Simulation summary

At the DFT (PBEsol) level, the (10-10) surface of Mg2HfPt3 (space group P-3m1) (3.9 Å film) (remark: doubtful) shows a workfunction of 3.7 eV. At the r2SCAN+SOC level, a (10-10)-oriented Ni2Cu7 surface (space group P-31m, no. 162) (film thickness 3.7 Å) shows a total magnetic moment per atom of 0.1 μ_B/atom. At the SevenNet-0 (machine-learned potential) level, Ag4Ga4Se7S (space group P1) shows a transverse sound velocity v_t of the polycrystalline aggregate of 1.604 km/s and a Debye characteristic temperature from elastic data of 183.1 K. According to DFT (PBEsol), BaSrGe2 (space group Pmc21) has a lowest ω_opt(Γ) (< 0 if imaginary) of 57.73 1/cm.